Q: What does DFT (r2SCAN) give for B4LuNi (space group #55)?
A: The compression modulus is 211 GPa.

Task: estimate the DFT (r2SCAN) result for HgLi4O6Te (space group #5).
Answer: compression modulus 87 GPa

Q: What does DFT (r2SCAN) give for L12 hafnium trialuminide?
A: The compression modulus is 113 GPa.

In the lab, Sn (I41/amd) shows a bulk modulus of 58.2 GPa (β, 293 K).
Q: What does r2SCAN+rVV10 give for white tin (tin)?
A: The compression modulus is 57 GPa.

Q: What does DFT (r2SCAN) give for Au3ErSb4Sm2 (space group #122)?
A: The compression modulus is 86 GPa.

Q: What does DFT (r2SCAN) give for MAB phase manganese aluminum boride?
A: The compression modulus is 137 GPa.

Task: estimate the DFT (r2SCAN) result for Ag2Hf2N (space group #166).
Answer: compression modulus 133 GPa

Q: What does r2SCAN+rVV10 give for yttrium oxyselenide (space group #164)?
A: The compression modulus is 121 GPa.

Task: estimate the DFT (r2SCAN) result for Hf4InPt4Sn3 (space group #215).
Answer: compression modulus 150 GPa

Q: What does DFT (r2SCAN) give for B2Pd3Pt (space group #4)?
A: The compression modulus is 196 GPa.

Task: estimate the r2SCAN+rVV10 result for AgInMgTe3 (space group #20).
Answer: compression modulus 42 GPa

Q: What does r2SCAN+rVV10 give for O8RbTaV2 (space group #13)?
A: The compression modulus is 86 GPa.